Computed values

At the PET-OMat-S (machine-learned potential) level, a (110)-oriented surface of zinc-blende Si₀.₅Ge₀.₅ (H-passivated thin film, t = 11.9 Å) shows an E_surf with the bulk solid and H₂ molecules as reference states of 0.159 J/m2.

According to SevenNet-0 (machine-learned potential), a (111)-oriented surface of silicon (H-passivated thin film, t = 12.6 Å) has an E_surf with the bulk solid and H₂ molecules as reference states of -0.038 J/m2.

At the PBEsol level, a (101̄0)-oriented surface of ordered Sn₀.₅Ge₀.₅ (P3̄m1, trigonal) (H-passivated thin film, t = 3.7 Å) shows an E_surf with the bulk solid and H₂ molecules as reference states of 0.280 J/m2.

At the AM05 level, the (010) surface of SnSi2Ge3 (Imm2) (6.1 Å film, hydrogen-capped) (remark: doubtful: it includes the strain energy of another functional's geometry) shows an E_surf with the bulk solid and H₂ molecules as reference states of 0.169 J/m2.

According to RPBE, the (100) surface of SnSi2 (I-4m2) (8.3 Å film, hydrogen-capped) (remark: doubtful: it includes the strain energy of another functional's geometry) has an E_surf with the bulk solid and H₂ molecules as reference states of 0.181 J/m2.

At the PET-OMAD-S (machine-learned potential) level, a (101̄0)-oriented surface of 4H-silicon carbide (H-passivated thin film, t = 8.0 Å) shows an E_surf with the bulk solid and H₂ molecules as reference states of -0.030 J/m2.

According to PET-OMat-S (machine-learned potential), a (111)-oriented surface of germanium (H-passivated thin film, t = 16.4 Å) has an E_surf with the bulk solid and H₂ molecules as reference states of 0.217 J/m2.

According to PBEsol, the (100) surface of SnGeSi (C2/m) (18.7 Å film, hydrogen-capped) has an E_surf with the bulk solid and H₂ molecules as reference states of 0.452 J/m2.

According to r2SCAN, a (101̄1)-oriented surface of carbon (R3̄, rhombohedral) (H-passivated thin film, t = 10.2 Å) has an E_surf with the bulk solid and H₂ molecules as reference states of -1.680 J/m2.

According to SevenNet-l3i5 (machine-learned potential), a (100)-oriented surface of ordered Ge₀.₂Si₀.₈ (C2/m, monoclinic) (H-passivated thin film, t = 16.9 Å) has an E_surf with the bulk solid and H₂ molecules as reference states of 0.270 J/m2.

According to r2SCAN, a (001)-oriented surface of ordered Sn₀.₂₅Ge₀.₇₅ (C2/m, monoclinic) (H-passivated thin film, t = 14.3 Å) (remark: doubtful: it includes the strain energy of another functional's geometry) has an E_surf with the bulk solid and H₂ molecules as reference states of 0.665 J/m2.

According to PBEsol, the (11-20) surface of Si2GeSn (R3m) (6.1 Å film, hydrogen-capped) has an E_surf with the bulk solid and H₂ molecules as reference states of 0.180 J/m2.

At the PBEsol level, the (11-20) surface of GeSi3 (P3m1) (5.8 Å film, hydrogen-capped) shows an E_surf with the bulk solid and H₂ molecules as reference states of 0.223 J/m2.

According to PET-OMAD-S (machine-learned potential), a (110)-oriented surface of ordered Sn₀.₂₅Si₀.₂₅Ge₀.₅ (I4̄2d, tetragonal) (H-passivated thin film, t = 4.2 Å) has an E_surf with the bulk solid and H₂ molecules as reference states of 0.305 J/m2.

At the r2SCAN level, a (001)-oriented surface of Ge2 Si1 (C2/c, monoclinic) (H-passivated thin film, t = 12.9 Å) shows an E_surf with the bulk solid and H₂ molecules as reference states of 0.223 J/m2.

At the SevenNet-0 (machine-learned potential) level, a (101̄0)-oriented surface of tin carbide (P6₃mc, hexagonal) (H-passivated thin film, t = 12.3 Å) shows an E_surf with the bulk solid and H₂ molecules as reference states of -0.079 J/m2.

At the PBE level, the (100) surface of SnSi3 (Fmm2) (8.1 Å film, hydrogen-capped) shows an E_surf with the bulk solid and H₂ molecules as reference states of 0.176 J/m2.

At the PBE level, the (10-10) surface of Ge3Si (P63mc) (10.3 Å film, hydrogen-capped) (remark: doubtful: it includes the strain energy of another functional's geometry) shows an E_surf with the bulk solid and H₂ molecules as reference states of 0.272 J/m2.